DFT results

Calculations on the CH3O/Rh(111) adsorption system with rev-vdW-DF2 (remark: this method missed its lab check) yield a formation energy (against CH4(g), H2O(g) and H2(g)) of 0.84 eV.
With RPBE-D3//r2SCAN+rVV10, we obtain for 2,4-pentanedione (enol form) adsorbed on the bare (100) surface of MgO (non-dissociative adsorption, θ = 0.71 nm⁻²) (remark: at best metastable, as a reacted form is lower in r2SCAN+rVV10) an adsorption energy (negative if bound) of -0.88 eV.
With HISS, we obtain for oxygen vacancy near the a-HfO2/a-InGaZn4O7 interface (within a-HfO2, 3.7 Å beyond interface 1, first shell of 3 Hf) (remark: one site in one model; shallow levels aren't counted; the defect moves or rebonds away from this site; a lower structure may be missing) a stable charge across the gap of amorphous InGaZn4O7 of 2 e.
Calculations on a C atom (in C9H23HfN2O; bonded to 3 H and C; one of 4 alike) of the adsorbed product of the step O-Hf(NEtMe)3* + iPrOH → O-Hf(NEtMe)2(OiPr)* + HNEtMe (earlier: Hf(NEtMe)4 binds at O-H and loses NEtMe as HNEtMe) on α-cristobalite SiO2(101) surface with 4.9 single silanol groups per nm² (adsorption density 0.61 nm⁻²) with r2SCAN on r2SCAN+rVV10 geometries (remark: the product may have lower forms) yield a Bader charge of C (ground state) of -0.03 e, a Bader charge of C (with the core hole, counting its charge) of -1.12 e, an adsorbate's gain of Bader electrons with the core hole (which overstates the charge transfer) of 0.06 and a range of the initial-state C 1s shifts over the like atoms (highest less lowest) of 0.42 eV.
Calculations on gaseous SbOBr3 (name: tribromooxoantimony) with binary-encounter-Bethe (BEB) theory on Hartree-Fock orbitals with an ωB97M-V threshold (remark: not checked against measurements) yield a total electron-impact ionization cross section at 100 eV of 15.5 Å², a total electron-impact ionization cross section at 200 eV of 11.9 Å², a total electron-impact ionization cross section at 500 eV of 6.81 Å² and a total electron-impact ionization cross section at 1000 eV of 4.07 Å².
Calculations on the band of the C-H stretch of CH3 bonded to N (the 3rd highest in wavenumber of 3 such; one mode per cell) at the reacting site after the step Hf(NEtMe)4 → Hf(NEtMe)3* + NEtMe* on bare β-Si3N4(0001) (1.5 nm² cell) with DFT-PBEsol (remark: such values missed their lab check in r2SCAN+rVV10; the product may have lower forms) yield a harmonic wavenumber of 2609 cm-1.
Calculations on gaseous GaCl2(dmae)⁺ (doublet, cation of: dichloro(2-dimethylaminoethoxo)gallium) with ωB97X-D3(BJ) yield a largest Cl-Ga-N angle of 113 degrees, a smallest Cl-Ga-O angle of 100 degrees, a largest Cl-Ga-O angle of 109 degrees and a N-Ga-O angle of 84 degrees.
Calculations on Ag_i migration in monoclinic HfO2 (path: the lowest for long-range travel, charge +1) with hybrid DFT (HSE06) (remark: a rival form or path lies close; not checked against measurements) yield a lowest principal value of the saddle's elastic dipole less the ground state's orientation average (positive if it expands the crystal) of 1.4 eV, a middle principal value of the saddle's elastic dipole less the ground state's orientation average (positive if it expands the crystal) of 10.7 eV and a highest principal value of the saddle's elastic dipole less the ground state's orientation average (positive if it expands the crystal) of 16.7 eV.
Calculations on an O atom (of a hydroxyl; neighbours Ga at 1.91 Å (which has 4 O), Zn at 2.00 Å (4 O); H at 0.968 Å; 0.97 Å from the defect) at interstitial H (charge +1; as a hydroxyl; nearest metals Ga at 2.4 Å, Zn at 2.5 Å, Ga at 3.2 Å, In at 3.3 Å and In at 3.6 Å) in amorphous mixed oxide of indium, gallium and zinc in the atomic proportions 1:1:2 with LAK ΔSCF on r2SCAN geometries (remark: a learned potential made the glass; without the cell's charged background, about 0.2 eV higher per unit of positive charge) yield a core-level O 1s binding-energy shift (relative to its element's mean in the defect-free film) of 2.43 eV.
Calculations on MoF5 in C2/m with RPBE//rev-vdW-DF2 (remark: not checked against measurements; has imaginary modes; open d shells are described poorly without a U) yield a harmonic free energy of formation at 200 °C (from solid Mo and F2 gas at 1 bar) of -2.078 eV/atom, a harmonic free energy of formation at 300 °C (from solid Mo and F2 gas at 1 bar) of -2.017 eV/atom and a harmonic free energy of formation at 400 °C (from solid Mo and F2 gas at 1 bar) of -1.956 eV/atom.
Calculations on the gas-phase dissociation TaEtCl⁺ (rearranged) → TaEt⁺ (rearranged) + Cl with ωB97M-V//ωB97X-D3(BJ) (remark: not checked against measurements) yield a dissociation energy at 0 K of 4.87 eV.
With RPBE, we obtain for interstitial F at the (131) twin boundary in C54 TiSi2 (area per solute 0.73 nm², axis convention a < b < c) (remark: not checked against measurements) a Rice-Wang change in the work of separation per solute atom (negative if embrittling) (solute left where the cleavage finds it) of -2.76 eV.
Calculations on an extra Al atom in amorphous Zn2SiO4 (charge +3, Fermi level at mid-gap, mean over cells' lowest sites) with r2SCAN+rVV10 on r2SCAN geometries (remark: not checked against measurements; a learned potential made the glass) yield a solution energy (against bulk Al) of -5.45 eV and a solution energy (against a free Al atom) of -9.19 eV.
Calculations on NMe3 adsorbed on Si(100)-(2×1), with one H on each dimer atom (coverage 0.85 per nm², intact) with rev-vdW-DF2//r2SCAN+rVV10 (remark: not checked against measurements) yield an adsorption energy (negative if bound) of -0.28 eV.
Calculations on gaseous TaMe5⁻ (doublet, anion of: pentamethyltantalum) with ωB97X-D3(BJ) yield a shortest Ta-C distance (center to ligand) of 2.196 Å, a longest Ta-C distance (center to ligand) of 2.262 Å, a smallest C-Ta-C angle of 81 degrees and a largest C-Ta-C angle of 150 degrees.
With LAK + defect scattering theory, we obtain for off-center N_Ru in Ru in P63/mmc a residual resistivity in the dilute limit (averaged over directions) of 9.05 μΩ cm per at.%.
Calculations on a pair made of a Si monovacancy and substitutional As on the Si site in 4H-SiC in P63mc (4H, charge state -1, S = 1, kk configuration on the Si sublattice, approx. C1 symmetry) with r2SCAN on HSE06 geometries yield a net spin on all the As atoms of 0.00 electrons, a net spin on all the C atoms of 1.91 electrons and a net spin on all the Si atoms of 0.09 electrons.
Calculations on gaseous CHFI (name: fluoroiodomethyl radical) with r2SCAN-D4//ωB97X-D3(BJ) (remark: not checked against measurements) yield a vertical ionization energy of 8.67 eV, a vertical electron affinity of 0.20 eV, an adiabatic electron affinity of 1.41 eV and an anion vertical detachment energy of 2.40 eV.
With r2SCAN+rVV10, we obtain for a parallel PtS2-on-HfS2 heterobilayer sliding from the AbC AbC to the AbC BcA configuration (stacking listed bottom to top, anions in uppercase, layers strained to a common in-plane lattice constant) (remark: not checked against measurements) a sliding barrier (out of AbC AbC stacking) of 27.24 meV per unit cell, a sliding barrier per area (out of AbC AbC stacking) of 2.463 meV/Å², a sliding barrier (out of AbC BcA stacking) of 8.16 meV per unit cell and a peak interlayer shear stress (out of AbC AbC stacking) of 544 MPa.
With LAK on r2SCAN geometries, we obtain for a Zn atom (bonded to 4 O; 3.45 Å from the defect) at interstitial H (charge -1; as a hydroxyl; nearest metals Zn at 2.4 Å, Zn at 2.4 Å, In at 2.5 Å, In at 2.6 Å and Zn at 3.4 Å) in amorphous In-Zn-O with In:Zn = 1:3 (remark: such values missed their lab check; a learned potential made the glass; it may ionize in a larger cell; metals trap two of the electrons, and in HSE06 such forms are almost never as stable as charge +1) a quadrupole coupling C_Q of ⁶⁷Zn of 18.1 MHz.
With HSE06 ΔSCF on r2SCAN+rVV10 geometries, we obtain for a surface O atom (bonded to 2 H and In; donating an H bond to Cl, donating an H bond to O; 0.3 Å above the adsorbate-free surface's top heavy atom) beside intact adsorbed HfCl4 on amorphous InGaZnO4 bearing 6.9 OH groups per square nanometer (adsorption density 0.86 nm⁻²) (remark: its lab check passed, but had no case like this; one small patch, and a learned potential made the glass; the surface is metastable, as it has a lower form; a bond of the surface opens) a core-level O 1s binding energy (from the vacuum level of the adsorbate-free surface, calibrated to one measured line) of 537.82 eV and a core-level O 1s binding-energy shift (relative to the substrate's own line) of 3.28 eV.
With harmonic transition-state theory on optB88-vdW//rev-vdW-DF2, we obtain for SiCl2CH2CHCH2* ⟶ SiClCH2CHCH2* + Cl* at the Si-terminated (011) facet of PtSi (lattice constants b < a < c) (remark: the same calculation in rev-vdW-DF2 missed its lab check on barriers) a log10 of the forward rate constant in s⁻¹ (200 °C) of 11.7, a log10 of the forward rate constant in s⁻¹ (300 °C) of 11.9, a log10 of the forward rate constant in s⁻¹ (400 °C) of 12.1 and a log10 of the backward rate constant in s⁻¹ (300 °C, per site at unit coverages) of 7.4.
With DFT-PBEsol, we obtain for antisite mixing between the sublattices of Ni5Al3 in Cmmm (chemical long-range order 0.00 on a scale from 0 for random to 1 for ordered) (remark: a cell changed shape, which a film might not allow) a root-mean-square displacement of the atoms from their lattice sites of 0.22 Å and a largest principal strain against the perfect crystal at equal volume (in any cell, uncertain by up to 2 points) of 10.5 %.
With HSE06-D3(BJ)//r2SCAN+rVV10, we obtain for the reaction Hf* + 4 F* + 3 CH3SH(g) → Hf vacancy + HfF(SCH3)3(g) + 3 HF(g) at a top Hf atom (originally bonded to 6 F) on HfF4(100) (1.52 nm² cell) (remark: r2SCAN+rVV10 missed its lab check on which materials etch) an overall reaction energy per atom removed of 5.69 eV.
With LC-ωPBE-D3(BJ)/SMD//B3LYP-D4, we obtain for the aqueous cleavage of the Ge-Si bond of Ge(SiH3)(OH)2-SiH3 (a cluster model of SiGe) by HO2⁻ (keeping its O-O bond) (3 further explicit waters, etchant at 1 mol/L, associative path) (remark: this method missed its lab check; no saddle was found, so a constrained structure stands in for it) a Gibbs energy of the first transition state relative to the separated reactants (Ge-O forms, 25 °C) of 27.4 kJ/mol.
Calculations on gaseous SnH2Me (name: dihydrido(methyl)tin) with binary-encounter-Bethe (BEB) theory on Hartree-Fock orbitals with an ωB97M-V threshold (remark: not checked against measurements) yield a total electron-impact ionization cross section at 50 eV of 8.13 Å², a total electron-impact ionization cross section at 70 eV of 8.11 Å², a total electron-impact ionization cross section at 100 eV of 7.50 Å², a total electron-impact ionization cross section at 200 eV of 5.54 Å², a total electron-impact ionization cross section at 500 eV of 3.07 Å² and a total electron-impact ionization cross section at 1000 eV of 1.82 Å².
Calculations on the aqueous half-reaction [SnF(OH)3(H2O)2] + 2 H⁺ + 2 e⁻ ⇌ [SnF(OH)(H2O)2] + 2 H2O with PBE0-D3(BJ)/SMD//B3LYP-D4 with no outer waters (remark: the same calculation in ωB97M-V/SMD missed its lab check; the method's mean absolute error on like measurements is 0.38 V) yield a standard reduction potential vs SHE of 0.36 V.
With PBE0-D3(BJ), we obtain for the gas-phase reaction Sb(NMe2)3 → SbH(NMe2)2 + MeN=CH2 a magnitude of the transition state's imaginary frequency of 188 cm-1, a C-H distance in the transition state (breaking bond) of 1.269 Å, a Sb-N distance in the transition state (breaking bond) of 2.726 Å and a Sb-H distance in the transition state (forming bond) of 2.058 Å.
Calculations on C in place of one N atom 4.8 Å below the N-terminated ε-TaN(10-11) surface with rev-vdW-DF2 (remark: this method missed its lab check on pure metals; run without spin, though it may be magnetic) yield a substitution energy (C taken from gaseous CH4 minus 2 H2, N returned to gaseous NH3 minus 3/2 H2) of 1.87 eV.
With B2GP-PLYP-D3(BJ)//ωB97X-D3(BJ), we obtain for the gas-phase dissociative ionization e⁻ + Ir(acac)(CO) → Ir(CO)⁺ + acac + 2 e⁻ (acac: acetylacetonato) (remark: not checked against measurements) a thermochemical threshold energy at 0 K of 12.46 eV.
Calculations on the YCl(NCO)⁻ + Cl dissociation channel of electron attachment to an isolated YCl2(NCO) molecule with PBE0-D3(BJ)//ωB97X-D3(BJ) (remark: not checked against measurements) yield a thermochemical threshold energy at 0 K of 3.82 eV.
Calculations on an ordered monolayer of the alkyne C12H5F17 (R-C≡CH → RCC* + ½ H2, R = 1H,1H,2H,2H-perfluorodecyl) on pristine Mo(110) (packing density 2.86 molecules/nm², 1 per supercell) with rev-vdW-DF2 (remark: this kind of calculation missed its lab check; such tilts were far too large) yield a tilt of the tails from the surface normal of 47 degrees.